Calculated properties

Task: estimate the DD-PBE0 on HSE06 geometries result for the O–vacancy complex (ON–VN) in wurtzite aluminum nitride (charge -1, spin 1/2, about Cs symmetry, nucleus: Al with 3 N at 1.92 to 1.93 Å and 1 Al at 2.61 Å, 2.61 Å from the atom with the most spin).
Answer: quadrupole coupling constant CQ(²⁷Al) -7.24 MHz and net spin within the atom's Voronoi cell 0.037 electrons

Q: What does PBEsol on HSE06 geometries give for the Cl–vacancy complex (ClO–VO) in alpha-alumina (charge 0, spin 1/2, about C1 symmetry, nucleus: Al with 5 O at 1.86 to 2.05 Å, 2.43 Å from the atom with the most spin)?
A: The quadrupole coupling constant CQ(²⁷Al) is -11.8 MHz and the net spin within the atom's Voronoi cell is 0.181 electrons.

Q: What does HSE give for the Al–O complex (Al_Ga–Oᵢ) in beta-gallium oxide (C2/m, monoclinic) (charge -1, spin 1/2, on the Ga site with 6 O at a mean 2.00 Å, about C1 symmetry, nucleus: Al with 6 O at 1.81 to 2.02 Å, part of the defect, 3.47 Å from the atom with the most spin) (remark: this charge is never the stable one)?
A: The quadrupole coupling constant CQ(²⁷Al) is -6.29 MHz, the asymmetry parameter η is 0.49, the net spin within the atom's Voronoi cell is 0.001 electrons and the integrated d spin density inside the atomic PAW sphere is 0.001 electrons.